DFT results

r²SCAN+U predicts that TiHg2NaF6 (P-1, No. 2) has a total magnetic moment per atom of 0.00 μ_B/atom.

DFT (r2SCAN) gives Co2Fe2MgY (Imm2, No. 44) a total magnetic moment per atom of 1.21 μ_B/atom.

DFT (r2SCAN) gives LiMgNi5Sb2 (P3m1) a total magnetic moment per atom of 0.00 μ_B/atom.

r²SCAN+rVV10 gives IrCoFe2 (Fm-3m, No. 225) a total magnetic moment per atom of 2.31 μ_B/atom.

r²SCAN+rVV10 predicts that NiSeS (P213, No. 198) has a total magnetic moment per atom of 0.00 μ_B/atom.

DFT (r2SCAN) predicts that K4RbCsO3 (Ama2, No. 40) has a total magnetic moment per atom of 0.00 μ_B/atom.

r²SCAN+U predicts that CoLi6OF6 (I4/mmm, No. 139) has a total magnetic moment per atom of 0.00 μ_B/atom.

DFT (r2SCAN) predicts that Ni4Se5 (C2221) has a total magnetic moment per atom of 0.00 μ_B/atom.